Formula & Symmetry & System & Theory & Remark & Result \\
\hline
NbCr2Si6 & C222, orthorhombic & +2% biaxial strain parallel to (001) & PBEsol & - & volume 13.0 Å³/atom \\
IrCu3 & Fm-3m, cubic & - & r2SCAN & without LO-TO splitting & top optical phonon 222 cm-1 \\